First-principles data

Q: What does ωB97X-D3(BJ) give for gaseous NH2⁻ (singlet, anion of: amino radical)?
A: The N–H interatomic distance (central atom to ligand) is 1.028 Å and the ∠H–N–H is 103 °.

Task: estimate the rev-vdW-DF2//r2SCAN+rVV10 result for the reaction O-H* + MoOCl4 → O-MoCl4(OH)* on (0001)-oriented 4H-SiC whose topmost Si atoms each carry one OH (simulation cell cross-section 0.98 nm²) (remark: not checked against measurements; on the hexagonally stacked one of this polytype's two terraces).
Answer: reaction energy from the separated reactants to the adsorbed products 0.74 eV

Q: What does optB88-vdW//rev-vdW-DF2 give for the reaction CuCl* + Al* → AlCl* + Cu* on Al-terminated θ-CuAl2(001) precovered with 15.7 Al per nm² (1.46 nm² cell) (remark: the same calculation in rev-vdW-DF2 missed its lab check on clean surfaces' barriers; the surface itself rearranges; an adsorbed state may be short-lived; it may split as it lands; the barrier may be too low, as DFT didn't follow the whole path; only an estimate, as no saddle converged)?
A: The Ea relative to separately adsorbed reactants is 0.41 eV.

Q: What does ωB97M-V//ωB97X-D3(BJ) give for the gas-phase ion-pair formation e⁻ + Al(tBu) → Al⁺ + tBu⁻ + e⁻ (remark: not checked against measurements)?
A: The thermodynamic threshold energy at 0 K is 8.31 eV.

Q: What does r2SCAN+rVV10 give for the band of the antisymmetric Al-O stretch of OH bonded to three Al (mixed with the skeletal bend at OH bonded to three Al; bend of OH bonded to Al; 7 modes per cell) on hydroxylated α-Al2O3(0001) (5.1 terminal OH/nm², 5.1 bridging OH/nm²) (supercell cross-section 1.4 nm²) (remark: such values missed their lab check in r2SCAN+rVV10)?
A: The intensity-weighted band centre (harmonic) is 630 cm⁻¹ and the harmonic frequency ω of the deuterated analog (D for H) is 625 cm⁻¹.

Q: What does DFT (r2SCAN) give for H impurity at the (10-13) symmetric tilt boundary with [1-210] tilt axis in hexagonal close-packed Ru (interstitial site of lowest energy, 1 impurity atom per 0.67 nm²) (remark: this method missed its lab check)?
A: The energy change on moving the solute from an interstitial site in bulk Ru to the segregation site is -0.24 eV.

Task: estimate the PBEsol ΔSCF on r2SCAN+rVV10 geometries result for a surface Ir atom (bonded to 9 Ir, and to O of the adsorbate; 0.1 Å above the adsorbate-free surface's top heavy atom) beside intact adsorbed AlMe2(OiPr) on uncovered (111) face of iridium (adsorbed at a surface density of 0.98 × 10¹⁴ per cm²) (remark: its lab check passed, but had no case like this; partly dissociated, with a bond stretched by over 18%).
Answer: binding energy of the Ir 4f7/2 photoemission line (zero at the Fermi level, calibrated using one measured line) 60.73 eV and ΔBE(Ir 4f7/2) vs. the substrate peak -0.08 eV

Q: What does HSE06 on r2SCAN+rVV10 geometries give for the 8-formula-unit anatase TiO2 cell containing 1 substitutional In_Ti and 1 interstitial Li_i (lowest-energy arrangement identified, zero stress, space group Cm (No. 8)) (remark: not checked against measurements)?
A: The calculated VBM–CBM gap is 3.52 eV.

Task: estimate the TASK on r2SCAN geometries result for SiGe (space group F-43m) doped with 2.2×10²⁰ cm⁻³ Bi occupying 0.926% of the Si sublattice (non-SOC calculation, ordered alloy host at its undoped r2SCAN lattice constants, periodic neutral impurity array) (remark: not checked against measurements).
Answer: shift of the lowest split CBM level upon doping -0.058 eV, unfolded spectral weight of the lowest component of the split conduction band minimum 45 %, shift with doping of the next-to-lowest level of the split conduction band minimum (CBM) -0.017 eV and Bloch spectral weight of the next-to-lowest level of the split CB edge 49 %

Task: estimate the ωB97X-D3(BJ) result for gaseous MgCp(SMe) (name: (cyclopentadienyl)(methanethiolato)magnesium).
Answer: zero point energy (ZPE) 3.367 eV

Q: What does ωB97M-V//PBE0-D3(BJ) give for the gas-phase reaction BH2(OEt) → BH2 + OEt (remark: not checked against measurements)?
A: The bond dissociation enthalpy at 298 K is 587.4 kJ/mol, the reaction Gibbs energy, ΔrG, at T = 298 K and p = 1 bar is 537 kJ/mol, the reaction Gibbs energy, ΔrG, at T = 500 K and p = 1 bar is 501 kJ/mol and the reaction Gibbs energy, ΔrG, at T = 700 K and p = 1 bar is 465 kJ/mol.

Task: estimate the ωB97M-V//r2SCAN+rVV10 result for tricarbonyl(trimethylenemethane)ruthenium adsorbed on a full inhibitor layer of acetylacetone (enol) (bound by Hacac + OH* → C5H7O2* + H2O; 3.0 per nm²) on hydroxylated monoclinic ZrO2(-111) with 4.5 bridging OH nm⁻² (simulation cell cross-section 1.33 nm²) (remark: not checked against measurements).
Answer: non-dissociative adsorption energy (negative if bound) -0.52 eV